Within rev-vdW-DF2, inward hopping of P atoms at the TiSi(210) surface with Si/Ti termination (axes b < c < a, 1.0 P atoms/nm², from its most stable site on the surface to that up to 2.15 Å deep) (remark: not checked against measurements; a lower route may have been missed; the saddle leads to a state with a displaced host atom) is found to have an overall activation barrier E$_{a}$ (not ZPE-corrected) of 2.86 eV, a ΔZPE‡ of 0 eV and an attempt frequency ν$_{0}$ (T = 300 °C) of 2.6e+12 s⁻¹. Within TASK, a near-interface O vacancy with 2 N substituted for 2 O beside it, for amorphous HfO$_{2}$ on amorphous In$_{2}$O$_{3}$ (2.4 angstroms inside the In$_{2}$O$_{3}$ (amorphous) from interface 1) (remark: one site in one model; shallow levels aren't counted; the defect moves or rebonds away from this site; includes a wider rearrangement of the stack; a more oxidized form may be more stable) is found to have a stable charge state at the a-In$_{2}$O$_{3}$ VBM of 6 e. Si on Hf's site next to a vacancy of O in HfZrO4 (space group Pc) (polar orthorhombic phase, Hf and Zr in alternate (001) planes, charge +2, at a 3-fold site of O, C1 symmetry, local vibrational mode: the highest of 2, mainly a stretch of O-Si) was studied in DFT (r2SCAN), where its normalized kinetic energy distribution (KED) weight in the mode for a neighboring O atom 1.67 Å away from the defect's Si equals 0.49, its mode kinetic energy fraction on the defect Si equals 0.28 and its normalized kinetic energy distribution (KED) weight in the mode for a neighboring O atom 1.70 Å away from the defect's Si equals 0.03. Within rev-vdW-DF2, the band of the symmetric Ge-H stretch of GeH3 bonded to Ge (one mode per cell) at the reacting site after the step Ge2H6(g) → Ge2H5* + H* (at the two atoms of one dimer (bare Si and bare Ge)) on otherwise hydrogen-saturated 2×1 silicon (001) surface (cell area 2.4 nm²) (remark: the product may have lower forms) is found to have a harmonic vibrational frequency of 2040 1/cm. Within DFT (r2SCAN), an O atom (bonded to 1 In and 2 Ga; 1.68 Å from the defect) at interstitial H (charge +1; as a hydroxyl; nearest metals Ga at 2.5 Å, Ga at 2.6 Å, Ga at 2.8 Å, Ga at 2.9 Å and In at 3.1 Å) in amorphous In-Ga mixed oxide with a molar In-to-Ga ratio of 1:2 (remark: such values missed their lab check; a learned potential made the glass; includes a lasting rearrangement of the glass) is found to have a C_Q(¹⁷O) of -3.92 MHz and an EFG asymmetry parameter η of 0.58. The etch step (*Si)2SiCl2 + HCl(g) → (*Si)SiCl3 + *SiH (HCl breaking the Si-Si back bond; once the site has reacted with 1 Cl2) on Si$_{0.5}$Ge$_{0.5}$(100)-2×1 with one Cl saturating the dangling bond of each dimer atom (central Si, starting bonds to Cl/Cl/Si/Si = 2.04/2.06/2.33/2.33 Å, dissociation of the 2.33 Å bond, 1.22 nm² per cell) was studied in r²SCAN+rVV10 (remark: includes the strain of a crowded layer; its k-points omit Γ, so the gap may be too wide; one random arrangement of the alloy), where its E$_{HOMO}$ − E$_{vac}$ of the slab before reaction equals -6.28 eV and its LUMO level of the slab before the etch step (E$_{vac}$ = 0) equals -4.86 eV. Within DFT (r2SCAN), a Mn-on-Al substitution (MnAl) in 2H-aluminium nitride (total magnetic moment 4 μB for q = 0 and 5 μB for q = -1) (remark: from an extrapolated curve; such barriers missed their lab check, and real ones can be far lower) is found to have a classical h⁺ capture barrier (CCD curve crossing, q$_{initial}$ = -1) of 0.63 eV. A surface O atom (bonded to 2 Zr, and to Ti of the adsorbate; 0.9 Å below the adsorbate-free surface's top heavy atom; one of 2 alike) beside the adsorbed product of the step O-H* + Ti(OiPr)4 → O-Ti(OiPr)3* + iPrOH on hydroxylated monoclinic ZrO2(001), with 7.5 bridging OH per nm² (coverage 0.93 per nm²) was studied in r²SCAN+rVV10 (remark: the product may have lower forms), where its d$_{min}$(O–Zr) equals 2.07 Å, its O-Zr bond length (max) equals 2.15 Å and its O–Ti bond length to the adsorbate equals 1.98 Å.